Simulation summary

Calculations on orthorhombic silicon monotelluride [Cmc2_1, No. 36] with strained cells' levels (r²SCAN, without spin-orbit coupling) yield a hole deformation potential of 1.9 eV.
Calculations on rhombohedral CaBi2Te4 [R-3m, No. 166] with strained cells' levels (r²SCAN, without spin-orbit coupling) yield a hole deformation potential of 3.8 eV.
Calculations on rhombohedral SrPb2SnTe4 [R-3m, No. 166] (temperature: 900, bands: hse06, carriers: holes, doping: 19) with strained cells' levels (r²SCAN, without spin-orbit coupling) yield a hole deformation potential of 3.3 eV.
Calculations on CdAlBiTe [R3m] with strained cells' levels (r²SCAN, without spin-orbit coupling) yield a hole deformation potential of 2.7 eV.
With strained cells' levels (r²SCAN, without spin-orbit coupling), we obtain for orthorhombic Sc2TeSe2 [Immm, No. 71] a hole deformation potential of 2.6 eV.
With strained cells' levels (r²SCAN, without spin-orbit coupling), we obtain for tetragonal Li2ZnGeTe4 [I-4, No. 82] a hole deformation potential of 1.2 eV.
With strained cells' levels (r²SCAN, without spin-orbit coupling), we obtain for MgSnP2 [I-42d] a hole deformation potential of 1.9 eV.
Calculations on monoclinic BeAl2SiN4 [Pc, No. 7] (temperature: 900, bands: hse06, carriers: holes, doping: 19) with strained cells' levels (r²SCAN, without spin-orbit coupling) yield a hole deformation potential of 4.2 eV.